When polar orthorhombic (Pca21) Hf0.5Zr0.5O2 ((001) film at +3% biaxial strain, one quasi-random Hf16Zr16O64 cell, lowest unconstrained path found for polarization reversal in 32 formula units) is calculated with HSE06 on r2SCAN+rVV10 geometries, the calculated bandgap (at the transition state) is 5.77 eV.
When MoH(CO)3 adsorbed on Mo(110) is calculated with optB88-vdW//rev-vdW-DF2 (remark: the same calculation in rev-vdW-DF2 missed its lab check), the E<sub>form</sub> using solid Mo and CH<sub>4</sub>, H<sub>2</sub>O and H<sub>2</sub> gases as references is 2.12 eV.
We ran HSE on magnesium replacing aluminum (MgAl) in Al<sub>7</sub>BN<sub>8</sub> in Cm (an ordered alloy, on the 4b site with 4 N neighbours at a mean 1.90 Å) (remark: the host's gap may be too narrow; not checked against measurements) and found that its charge-state transition level (+1/+2) referenced to the VBM is 1.07 eV, its charge-state transition level (+1/+2) under the CBM is 3.99 eV, its charge-state transition level (-1/+1) referenced to the VBM is 1.14 eV and its charge-state transition level (-1/+1) under the CBM is 3.92 eV.
We ran a collision-limit estimate on r2SCAN-D4//PBE0-D3(BJ) on the gas-phase reaction PH2(tBu) → PH(tBu) + H (remark: not checked against measurements) and found that its log10 k<sub>∞</sub> (s⁻¹), upper bound, 200 °C is -19.4, its log10 k<sub>∞</sub> (s⁻¹), upper bound, 300 °C is -13.0 and its log10 k<sub>∞</sub> (s⁻¹), upper bound, 400 °C is -8.6.
When Se_Ag at the (111) intrinsic stacking fault in Ag in Fm-3m is calculated with r2SCAN (VASP), the Q<sub>Bader</sub>(Se), site nearest the fault plane is -0.5 e, the d<sub>min</sub>(Se–Ag) at the site closest to the fault plane is 2.940 Å, the off-site shift Δr(Se) at the site closest to the fault is 0.01 Å, the Q<sub>Bader</sub>(Se), far from the fault is -0.5 e, the shortest Se–Ag bond length far from the fault is 2.938 Å and the off-site shift Δr(Se) at a site remote from the fault is 0.00 Å.
When the reaction Al(CH3)3(g) → Al(CH3)2* + CH3* (dissociative adsorption; Al(CH3)2 goes to the C atom and CH3 to the Si atom) at two bonded surface atoms (bare Si and bare C) on otherwise H-covered 4H-SiC(11-20) (1.07 nm² cell) is calculated with ωB97M-V//r2SCAN+rVV10 (remark: not checked against measurements), the E<sub>ads</sub> before reaction (negative = bound) is -0.96 eV and the overall reaction energy, from the separated reactants to the product is -3.46 eV.
When an O vacancy near the interface of amorphous Al2O3 on amorphous SiO2 (4.7 Å into the amorphous SiO2 from interface 1, at a site bonded to 2 Si, Fermi level at the VBM of amorphous Al2O3, against O2 molecules) is calculated with HISS (remark: one site in one model; not checked against measurements), the formation energy of the +2 charge state is 0.23 eV and the formation energy of the 0 charge state is 5.89 eV.
We ran a collision-limit estimate on ωB97M-V//PBE0-D3(BJ) on the gas-phase reaction ZnH(vinyl) → ZnH + vinyl (remark: not checked against measurements) and found that its log10 k<sub>∞</sub> (s⁻¹), upper bound, 200 °C is -19.6, its log10 k<sub>∞</sub> (s⁻¹), upper bound, 300 °C is -13.1 and its log10 k<sub>∞</sub> (s⁻¹), upper bound, 400 °C is -8.5.
When germanium replacing gallium (GeGa) in hexagonal GaN (charge +1, no free-carrier scattering, 1e20 defects/cm³, averaged over directions) is calculated with PBEsol (partly with r2SCAN force constants) + T-matrix and Boltzmann transport (remark: the same calculation in r2SCAN missed its lab check on dopants that give free carriers; the defect's scattering is probably a little low), the relative decrease in lattice thermal conductivity κ<sub>L</sub> at 300 K is 10 % and the Δ(1/κ) at 300 K is 0.52 m K/kW.
We ran RPBE on rescaled rev-vdW-DF2 geometries on the Ta_Si defect at a site 4.2 Å beneath the Ru/Si-terminated (110) surface of CsCl-structured RuSi (remark: the same calculation in rev-vdW-DF2 missed its lab check on pure metals) and found that its substitution energy of Ta for Si relative to bulk Ta and bulk Si is 0.45 eV.
We ran r²SCAN on the recoil ejection of SiH3 from the surface of bare p(2×2) buckled-dimer (100) surface of silicon modified by adding 13.5 hydrogen atoms per square nanometer (kick along the outward normal to the group SiH3 as a whole, which has 1 Si-Si bond to the surface and whose Si lies 0.90 Å below the highest atom, 1.18 nm² cell at 0 K) (remark: this method missed its lab check on differences between elements' cohesive energies) and found that its energy to remove a neutral SiH<sub>3</sub> fragment to infinity without any relaxation is 2.94 eV.
When the gas-phase dissociative ionization e⁻ + InMe(OSiH3) → InMe⁺ + SiH3O + 2 e⁻ is calculated with CCSD(T)//ωB97X-D3(BJ) (remark: not checked against measurements), the minimum energy thermochemically required for the reaction at 0 K is 10.21 eV.
We ran LAK on r2SCAN geometries on an O atom (bonded to 1 In, 1 Ga and 2 Zn; 3.30 Å from the defect) at an O vacancy (charge +2; the missing O was bonded to 3 In and 1 Ga; nearest metals In at 2.2 Å, Ga at 2.4 Å, In at 2.4 Å, In at 2.6 Å and Ga at 3.4 Å) in InGaZnO<sub>4</sub> in the amorphous phase (remark: such values missed their lab check; a learned potential made the glass) and found that its ¹⁷O quadrupole coupling C_Q (eQV_zz/h) is -3.19 MHz.
When a-In-Ga-O (In:Ga = 2:1) containing an H_i defect (180-atom sample no. 6, Fermi level at the conduction band minimum, against ½H2) is calculated with HSE06 (relaxed in HSE06) (remark: a learned potential made the glass; not checked against measurements), the formation energy of the most favorable site in the +1 charge state is -1.24 eV, the E<sub>form</sub> at the most stable site (q = -1, hydride only for q = -1) is 0.78 eV and the formation energy at the energetically preferred site for a hydroxyl beside a pair of trapped electrons, net charge -1 is -0.25 eV.
We ran HSE on an O vacancy near the interface of SiO2 on Si(001) under 1.5% biaxial tension (2.7 Å into the amorphous SiO2 from interface 1, at a site bonded to 2 Si) (remark: one site in one model) and found that its total spin magnetization in charge state 0 is 0.00 μ_B and its shortest Si···Si separation across the vacancy, charge state 0 is 2.42 Å.
We ran RPBE on a homoepitaxial W adatom on W(110) under 3% biaxial compressive strain (remark: not checked against measurements) and found that its E<sub>a</sub> for hopping along the fast-diffusion direction is 0.898 eV.